Computed values

[collision-limit rate theory on CCSD(T)//ωB97X-D3(BJ)] gas-phase ligand exchange between TaF5 and Al(CH3)2Cl to form TaClF4 and Al(CH3)2F (remark: not checked against measurements; no saddle was found, and the real rate may be far lower; the pair may be trapped as a complex): log10 of an upper bound on the rate constant in cm³ molecule⁻¹ s⁻¹ (100 °C, high-pressure limit) = -10.1, log10 of an upper bound on the rate constant in cm³ molecule⁻¹ s⁻¹ (200 °C, high-pressure limit) = -9.9, log10 of an upper bound on the rate constant in cm³ molecule⁻¹ s⁻¹ (300 °C, high-pressure limit) = -9.8, log10 of an upper bound on the rate constant in cm³ molecule⁻¹ s⁻¹ (400 °C, high-pressure limit) = -9.7
[scalar-relativistic r2SCAN] an isolated pair of neutral As and Au atoms, lowest electronic state found, classical scattering by the repulsive part of the potential, by centre-of-mass energy (remark: not checked against measurements): momentum-transfer cross section (at 100 eV) = 4.78 Å², momentum-transfer cross section (at 300 eV) = 3.17 Å², momentum-transfer cross section (at 1000 eV) = 1.80 Å², momentum-transfer cross section (at 3000 eV) = 0.994 Å²
[ωB97M-V//ωB97X-D3(BJ)] gas-phase dissociation InCl3(py)⁻ → InCl3⁻ + pyridine, py: pyridine (remark: not checked against measurements): dissociation energy at 0 K = 0.33 eV
[rev-vdW-DF2 on r2SCAN+rVV10 geometries] a-SiBCN (8 at.% H, Si28B24N54C8H10 supercell), reaction Si-N + NH3 → Si-NH2 + H-N of one molecule with one Si-N bond, scission of a representative 1.75 Å bond, with 4 N around the attacked silicon and 3 Si around the leaving nitrogen, whose other bonds lie 99° and 125° from it (remark: barely checked against measurements; the glass is a bond-switching model; this glass's gap and easiest reactions may be those of defects; probably about 0.2 eV too low, to judge by coupled cluster on molecules; the attacked bond doesn't fully break): transition-state energy (relative to the free gas and the empty glass) = 3.90 eV, activation barrier (from the molecule's lowest state beside the bond) = 4.54 eV